- [Fe(C5H7O2)2(H2O)2]⁺ cation in water, octahedral, sextet, ligand bound by 4 carbonyl O; ligand, in any protonation state: acetylacetonate: B3LYP-D4/C-PCM with no outer waters O-H bond length of the most positive H 0.972 Å, zero-point energy 714.3 kJ/mol, coordination number of Fe 6
- bare Mo(110), band of the C-H stretch of CH3 bonded to Ga and Mo (the lower in wavenumber of 2 such; one mode per cell) at the reacting site after the step GaMe3 → GaMe2* + Me*, 1.1 nm² cell: PBEsol (remark: not checked against measurements; the product may have lower forms) infrared intensity (per cell, field normal to the surface) 0.7 km/mol
- Pca2₁ ZrO2 with 12.5% Tb on cation sites, compensated by vacancies on 3.12% of O sites, stress-free, one quasi-random Zr28Tb4O62 cell: r2SCAN+rVV10 (remark: a more distorted form of the stress-free polar phase is lower) volume per cation site 34.86 Å³, mean polar displacement of the anions from their fluorite sites 0.241 Å
- interfacial N dangling bond backed by three Ga, with F added, in Si3N4 on the polar faces of GaN, 1.0 Å into the GaN from interface 2, the N face, (000-1), of GaN against Si3N4: HISS (remark: one site in one model; the site was built around H, so may be tight; a lower structure may be missing; the passivant doesn't stay bonded at the defect; the defect moves or rebonds away from this site; its depth differs with its charge; not checked against measurements) passivation reaction energy (negative if exothermic) exchanging atoms with F2 molecules (Fermi level at mid-gap of GaN) -1.81 eV, passivation reaction energy (negative if exothermic) from HF, releasing 1/2 H2 (Fermi level at mid-gap of GaN) 1.23 eV
- non-crystalline In–Ga–Zn oxide with [In]:[Ga]:[Zn] = 1:2:1, H atom (neighbours Zn at 1.76 Å (which has 3 O), In at 1.99 Å (5 O); nearest O at 2.75 and 2.79 Å) at an O vacancy holding two H (charge +2; as one H on metal and a hydroxyl; the missing O was bonded to 2 In, 1 Ga and 1 Zn; nearest metals Zn at 2.0 Å, In at 2.2 Å, In at 2.3 Å, Ga at 2.5 Å and In at 3.4 Å): r2SCAN (remark: such values missed their lab check, which had only other elements; a learned potential made the glass; the sign means little, as η is near 1) quadrupole coupling C_Q of ²H 0.034 MHz, field-gradient asymmetry η 0.97
- pristine RuAl(110), ordered monolayer of the alkyne C12H5F17 (R-C≡CH → RCC* + ½ H2, R = 1H,1H,2H,2H-perfluorodecyl), 2.28 molecules per nm², 2 per cell: optB88-vdW on rev-vdW-DF2 geometries (remark: not checked against measurements; r2SCAN+rVV10's magnetism here may be an artefact; noisy by about 0.05 eV) work function of the uncoated surface 4.93 eV
- silanol-terminated α-quartz SiO2(0001) slab (geminal SiOH: 9.7 nm⁻²), Al atom (in C2H6Al; bonded to 2 C, and to 2 O of the surface) of the adsorbed product of the step O-H* + AlMe3 → O-AlMe2* + CH4, coverage 0.70 per nm²: r2SCAN on r2SCAN+rVV10 geometries (remark: the product may have lower forms) Bader charge of Al (ground state) 2.37 e, Bader charge of Al (with the core hole, counting its charge) 2.58 e, adsorbate's gain of Bader electrons with the core hole (which overstates the charge transfer) 0.22
- amorphous Ga2O3, Ga atom (with a share of the trapped electrons; neighbours O at 1.88, 1.96 and 2.01 Å; nearest metal Ga at 2.50 Å; 3.27 Å from the defect) at interstitial H (charge -1; as a hydroxyl; nearest metals Ga at 2.4 Å, Ga at 2.4 Å, Ga at 2.5 Å, Ga at 3.0 Å and Ga at 3.2 Å): r2SCAN (remark: such values missed their lab check; a learned potential made the glass; metals trap two of the electrons; the sign means little, as η is near 1) quadrupole coupling C_Q of ⁷¹Ga -24.3 MHz, field-gradient asymmetry η 0.95